Simulation summary

[r2SCAN on HSE06 geometries] Si, complex of substitutional Al and Fe in an interstitial position, charge +1, spin 2, about Cs symmetry, nucleus: Si with 3 Si at 2.35 to 2.36 Å, 1 Al at 2.46 Å and 1 Fe at 2.80 Å, 2.8 Å from the atom with the most spin (remark: the isotropic part lacks core polarization): ²⁹Si isotropic hyperfine coupling constant = -10.5 MHz, ²⁹Si anisotropic HFCC A_aniso (A∥ = A_iso + 2A_aniso) = -0.96 MHz
[DD-PBE0 on HSE06 geometries] beta-Si3N4 [P63/m], Zn on Si's site, charge 0, spin 1, about Cs symmetry, nucleus: Si with 4 N at 1.66 to 1.76 Å, 3.52 Å from the atom with the most spin, mean of 2 alike (remark: the isotropic part lacks core polarization): ²⁹Si isotropic hyperfine coupling constant = 3.00 MHz, ²⁹Si anisotropic HFCC A_aniso (A∥ = A_iso + 2A_aniso) = -0.21 MHz
[r2SCAN on HSE06 geometries] Si₂N₂O [Cmc2₁, no. 36], complex of Al replacing Si and the O vacancy, charge 0, spin 1/2, about C1 symmetry, nucleus: Si with 1 O at 1.62 Å and 3 N at 1.72 to 1.74 Å, 3.02 Å from the atom with the most spin (remark: this charge is never the stable one; the isotropic part lacks core polarization): ²⁹Si isotropic hyperfine coupling constant = -12.4 MHz, ²⁹Si anisotropic HFCC A_aniso (A∥ = A_iso + 2A_aniso) = -1.36 MHz
[r2SCAN on HSE06 geometries] quartz (SiO₂) [P3₂21, no. 154], Se replacing O, charge -1, spin 1/2, about C1 symmetry, nucleus: Si with 3 O at 1.67 to 1.69 Å and 1 Se at 2.43 Å, with the most spin (remark: this charge is never the stable one; the isotropic part lacks core polarization): ²⁹Si isotropic hyperfine coupling constant = -1054 MHz, ²⁹Si anisotropic HFCC A_aniso (A∥ = A_iso + 2A_aniso) = -38.5 MHz
[r2SCAN on HSE06 geometries] 3C-SiC [F-43m, no. 216], N in an interstitial position, 3C polytype, charge 0, spin 1/2, about C2v symmetry, nucleus: Si with 4 C at 1.79 to 1.90 Å, 1.79 Å from the atom with the most spin, mean of 2 alike (remark: the isotropic part lacks core polarization): ²⁹Si isotropic hyperfine coupling constant = 39.3 MHz, ²⁹Si anisotropic HFCC A_aniso (A∥ = A_iso + 2A_aniso) = 1.21 MHz